With HSE06, we obtain for tetragonal Ba₂SeTe [#123] (remark: doubtful: it includes the strain energy of another functional's geometry) a formation energy of -2.1 eV/atom. With PBEsol, we obtain for orthorhombic MgMnAl [#47] a density of states within about 0.4 eV of the Fermi level of 0.800 states/eV per atom, a spin polarisation near the Fermi level of -51.62 %, a highest zone-centre vibration of the computed cell of 389.7 cm⁻¹ and a largest spin moment on one atom of 2.489 μB. With LDA (VWN), we obtain for MnTe2 [P-3m1] a density of states within about 0.2 eV of the Fermi level of 0.723 states/eV per atom, a mean Fermi velocity of 3.710 10⁵ m/s, a spin polarisation near the Fermi level of -2.91 % and a largest spin moment on one atom of 2.905 μB. Experiment gives MnTe2 (pyrite, Pa-3) an ordered moment of 5 μB (for Mn). With PBEsol, we obtain for monoclinic CuPdNi₂ [#10] a density of states within about 0.4 eV of the Fermi level of 1.347 states/eV per atom, a spin polarisation near the Fermi level of -47.12 %, a highest zone-centre vibration of the computed cell of 313.2 cm⁻¹, a largest spin moment on one atom of 0.614 μB and an energy of mixing from PdNi and CuNi in the R-3m structure of 1.497 meV/atom. With r2SCAN, we obtain for K2VMnF6 [Fm-3m] a volume of 14 Å³/atom. Calculations on tetragonal Ca₃AlO₄F [#140] with PBEsol yield a hole mass (harmonic mean over directions) of 1.785 m_e, a shear modulus (Hill average) of 68.86 GPa, a Young's modulus (Hill average) of 171.3 GPa, an elastic constant C11 of 182.3 GPa and an elastic constant C12 of 64.16 GPa. Calculations on Zr2TiAl [Fm-3m] with PET-OMat-S (machine-learned potential) yield a volume of 20 Å³/atom. With r2SCAN, we obtain for tetragonal LaAgAu₂ [#139] a density of states within about 0.2 eV of the Fermi level of 0.416 states/eV per atom and a mean Fermi velocity of 6.672 10⁵ m/s. Calculations on orthorhombic Fe₆Al₃VSi₂ [#65] with HSE06 (remark: without LO-TO splitting) yield a highest zone-center phonon of 438 cm-1. Calculations on BaAu2Ga2 [I4/mmm] (+1.5% uniaxial strain along [001]) with r2SCAN yield a volume of 23 Å³/atom. Calculations on rhombohedral copper aluminum diselenide (CuAlSe₂) [#160] with LDA yield a density of states within about 0.2 eV of the Fermi level of 0.085 states/eV per atom and an energy relative to the I-42d structure of 94.51 meV/atom. Calculations on Ti2RuAl5 [Cmmm] with PBEsol yield a formation energy of -0.5 eV/atom.